First-principles data

KNa2NiO2 (space group No. 139), neutral sodium vacancy defect, 30-site supercell, all Δμ = 0 relative to the elemental phases / r²SCAN+rVV10 (remark: doubtful: the cells may be in different spin or electronic states, so their differences needn't come from the stated change) / E_f 0.64 eV
InGa3Se3S (space group No. 160), neutral gallium-on-selenium antisite defect (site 1 of 3), 32-site supercell, all Δμ = 0 relative to the elemental phases / r²SCAN+D3(BJ) / E_f 3.20 eV
La6P3As2Bi (space group No. 12), neutral xenon at an interstitial site, 36-site supercell, all Δμ = 0 relative to the elemental phases / PBEsol / E_f 4.52 eV
Sr2Ir2CuSi3 (space group Amm2), neutral O interstitial, 32-atom cell, from the pure elements / HSE06 (remark: doubtful: it includes the strain energy of another functional's geometry) / E_f -3.21 eV
Y2PdGa (space group No. 225), neutral palladium vacancy defect, 32-site supercell, all Δμ = 0 relative to the elemental phases / optB88-vdW (remark: doubtful: it includes the strain energy of another functional's geometry) / E_f 2.10 eV
ferroelectric alpha-potassium tetrabromozincate, neutral potassium vacancy defect (site 2 of 2), 28-site supercell, all Δμ = 0 relative to the elemental phases / PET-OMat-S (machine-learned potential) / E_f 3.70 eV
Y2Ni3Cu (space group P63/mmc), neutral Ni vacancy, 36-atom cell, from the pure elements / PET-OMat-S (machine-learned potential) / E_f 1.94 eV
V2Mn3Ru3 (space group No. 160), neutral ruthenium vacancy defect (site 2 of 3), 32-site supercell, all Δμ = 0 relative to the elemental phases / MS-PBEl (remark: doubtful: it includes the strain energy of another functional's geometry) / E_f 2.17 eV